DFT results

r2SCAN+D3(BJ) run on GeAsSe (C2/m), freestanding sheet, 1L finished: cleavage energy = 0.4 J/m2
r2SCAN+D3(BJ) run on W₂MoS₄Te₂ (Cm), freestanding sheet, 1L finished: cleavage energy = 0.5 J/m2
rVV10 run on SnTeS₄ (P2/m), freestanding sheet, 1L finished: cleavage energy = 0.4 J/m2
PET-MAD-S 1.6+D3(BJ) (machine-learned potential) run on 16H polytype of cadmium iodide (P6₃mc), freestanding sheet, 2-layer slab finished: cleavage energy = 0.2 J/m2